First-principles data

DFT-r2SCAN run on Mg2NiRhSb2 (magnesium nickel rhodium antimonide) (Ibam, #72) finished: N(E_F) including spin-orbit coupling = 0.56 per eV per atom
DFT-r2SCAN run on Y2Au3Al4Si (yttrium gold aluminum silicide) (P-4m2, #115) finished: N(E_F) including spin-orbit coupling = 0.35 per eV per atom
DFT-r2SCAN run on ordered FeTe1.5S0.5 (Pm, #6) finished: N(E_F) including spin-orbit coupling = 0.61 per eV per atom
r2SCAN+U run on Bi2NiSbO8 (Cmmm) finished: N(E_F) including spin-orbit coupling = 0.13 per eV per atom
DFT-r2SCAN run on Sc2HfGe2 (scandium hafnium germanide) (P4/mbm, #127) finished: N(E_F) including spin-orbit coupling = 0.83 per eV per atom
DFT-r2SCAN run on Mn2Pd4GaSb (R-3m) finished: N(E_F) including spin-orbit coupling = 0.38 per eV per atom
DFT-r2SCAN run on intermetallic Pt13Cu3 (Amm2, #38) finished: N(E_F) including spin-orbit coupling = 1.16 per eV per atom, SOC-corrected cohesive energy = 4.98 eV atom⁻¹
DFT-r2SCAN run on intermetallic Pd4Au4Zn (I4/mmm, #139) finished: N(E_F) including spin-orbit coupling = 0.35 per eV per atom